When RhPt3(11-20) [R-3m, #166] (6.9 Å film) is calculated with vdW-DF-cx, the work function is 4.87 eV.

We ran HSE06 hybrid DFT on Sc4TiN4(100) [I4/m, #87] (13.9 Å film) and found that its work function is 2.16 eV.

We ran optB88-vdW on the (110) surface of Hf2Ta2NbC5 [I4/mmm] (9.0 Å film) and found that its work function is 3.75 eV.

When ZrCd(110) [P4/nmm, #129] (8.7 Å film) is calculated with HSE06 hybrid DFT, the work function is 3.62 eV.

We ran DFT-LDA on a 2D sheet of SnMoSe3Te [Pm, #6] (1 layer) (remark: doubtful) and found that its work function is 5.57 eV.

When a (100) film of Ti2RuSi2 (about 9 Å thick (on the ordered crystal's own axes), with V for the outermost Ti) is calculated with HISS, the work function is 4.80 eV.

We ran r²SCAN+D3(BJ) on Sc4TiIr5(101) [P4/mmm, #123] (12.2 Å film) and found that its work function is 3.58 eV.

We ran HISS+SOC on Ti2TaMo2(0001) [R-3m, #166] (4.6 Å film) and found that its work function is 3.58 eV.